Hf4Ni3Zn (P4/mmm) was studied in SevenNet-l3i5 (machine-learned potential), where its lowest optical phonon at the zone centre (negative if imaginary) equals 30.94 cm⁻¹.
tetragonal TiNb6 (I4/mmm, No. 139) was studied in SevenNet-l3i5 (machine-learned potential), where its lowest optical phonon at the zone centre (negative if imaginary) equals 35.72 cm⁻¹.
Within r²SCAN, monoclinic NbAl6 (C2/m, No. 12) is found to have a lowest optical phonon at the zone centre (negative if imaginary) of 123.8 cm⁻¹.
Within MACE-MPA-0 (machine-learned potential), rhombohedral In7NP6 (R3m, No. 160) is found to have a lowest optical phonon at the zone centre (negative if imaginary) of 29.53 cm⁻¹.
Within PET-OMAD-S (machine-learned potential), monoclinic Ba6As3P (Cm, No. 8) is found to have a lowest optical phonon at the zone centre (negative if imaginary) of 23.26 cm⁻¹.
Within PET-MAD-S 1.6 (machine-learned potential), orthorhombic BeHg2SSe2 (Cmc2_1, No. 36) is found to have a lowest optical phonon at the zone centre (negative if imaginary) of 28.08 cm⁻¹.
triclinic C2H2BClF3N (P-1, No. 2) was studied in rVV10, where its lowest optical phonon at the zone centre (negative if imaginary) equals 37.60 cm⁻¹.
Within MACE-MPA-0+D3(BJ) (machine-learned potential), monoclinic C7H4NiO2S7 (C2/c, No. 15) (at 1 GPa) is found to have a lowest optical phonon at the zone centre (negative if imaginary) of 36.21 cm⁻¹.
orthorhombic Mg3ZnO4 (Pmmm, No. 47) (-1% biaxial strain in the (100) plane) was studied in GGA-PBEsol, where its lowest optical phonon at the zone centre (negative if imaginary) equals 155.2 cm⁻¹, its mean electronic relative permittivity equals 3.604 and its long-wavelength refractive index (mean over directions) equals 1.898.
Within PET-OMat-S (machine-learned potential), C4H12Cl2CoN20 (P4nc) (at 16 GPa) is found to have a lowest optical phonon at the zone centre (negative if imaginary) of 84.26 cm⁻¹.
triclinic CH3F2NOS (P-1, No. 2) (at 1 GPa) was studied in rVV10, where its lowest optical phonon at the zone centre (negative if imaginary) equals 39.86 cm⁻¹.
Be2Hf (P6/mmm) (+1.5% uniaxial strain along [11-20]) was studied in PET-MAD-S 1.6 (machine-learned potential), where its lowest optical phonon at the zone centre (negative if imaginary) equals 380.4 cm⁻¹.
Within rVV10, C28H16N2 (C2/c) (at 3 GPa) is found to have a lowest optical phonon at the zone centre (negative if imaginary) of 13.70 cm⁻¹.
Within PET-MAD-S 1.6 (machine-learned potential), cubic KBaSrO6At (F-43m, No. 216) is found to have a lowest optical phonon at the zone centre (negative if imaginary) of -166.9 cm⁻¹.
orthorhombic Cs2AuP (Cmcm, No. 63) was studied in SG4, where its lowest optical phonon at the zone centre (negative if imaginary) equals 34.31 cm⁻¹.
orthorhombic NaIn2I3 (Immm, No. 71) was studied in GGA-PBEsol, where its lowest optical phonon at the zone centre (negative if imaginary) equals 18.52 cm⁻¹, its mean electronic relative permittivity equals 6.537 and its long-wavelength refractive index (mean over directions) equals 2.557.
monoclinic TaPt7 (C2/m, No. 12) was studied in GFN1-xTB (tight binding), where its lowest optical phonon at the zone centre (negative if imaginary) equals 45.90 cm⁻¹.
Al4P3As (R3m) (on the lattice of Ga4P3As) was studied in r²SCAN, where its lowest optical phonon at the zone centre (negative if imaginary) equals 73.80 cm⁻¹, its mean electronic relative permittivity equals 7.514, its long-wavelength refractive index (mean over directions) equals 2.741 and its birefringence (extraordinary less ordinary index) equals 0.001.
Within PET-OMAD-S (machine-learned potential), BaNbSb2 (R-3m) is found to have a lowest optical phonon at the zone centre (negative if imaginary) of 72.12 cm⁻¹.
cubic RhPt3 (Pm-3m, No. 221) (+1.2% biaxial strain in the (001) plane) was studied in r²SCAN, where its lowest optical phonon at the zone centre (negative if imaginary) equals 120.1 cm⁻¹.
Within DFT-LDA, cubic NbCo4Pt (F-43m, No. 216) is found to have a lowest optical phonon at the zone centre (negative if imaginary) of 83.05 cm⁻¹.
cubic LiCaH3 (Pm-3m, No. 221) was studied in GGA-PBEsol, where its lowest optical phonon at the zone centre (negative if imaginary) equals 277.3 cm⁻¹, its mean electronic relative permittivity equals 5.472, its long-wavelength refractive index (mean over directions) equals 2.339 and its birefringence (extraordinary less ordinary index) equals 0.000.
Within PET-OMat-S (machine-learned potential), orthorhombic Na3BrI2 (Imm2, No. 44) is found to have a lowest optical phonon at the zone centre (negative if imaginary) of 25.76 cm⁻¹.
Within GGA-PBEsol, tetragonal MgLi2SiS4 (I-42m, No. 121) is found to have a lowest optical phonon at the zone centre (negative if imaginary) of 110.7 cm⁻¹, an onset of strong absorption (10 per μm) of 4.125 eV, a reflectance at 589 nm of 15.96 %, a refractive index at 589 nm of 2.330, an extinction coefficient at 589 nm of 0.000 and a refractive index at 193 nm of 2.383.